Computed values

DFT-LDA run on Sc4In2YGaN8 (Immm) (remark: doubtful: it includes the strain energy of another functional's geometry) finished: formation energy referenced to the Cmmm phases of Sc2InYN4 and Sc2InGaN4 = 15.84 meV/atom